a 5-layer stack of WS2 in AbA CaC BcB CbC BcB stacking, sites lettered from the bottom, anions in capitals by optB86b-vdW (remark: not checked against measurements) => van der Waals gap between the facing atomic planes of layers 1 and 2 from the bottom 3.067 Å, van der Waals gap between the facing atomic planes of layers 2 and 3 from the bottom 3.066 Å, van der Waals gap between the facing atomic planes of layers 3 and 4 from the bottom 3.075 Å, van der Waals gap between the facing atomic planes of layers 4 and 5 from the bottom 3.075 Å
bare W(110) surface, ordered monolayer of the sulfonic acid C12H26O3S (R-SO3H → RSO3* + ½ H2, R = dodecyl), molecular coverage 3.54 nm⁻², 1 per periodic cell by rev-vdW-DF2 (remark: this kind of calculation missed its lab check; such tilts were far too large) => angle between the chain axis and the surface normal 52 deg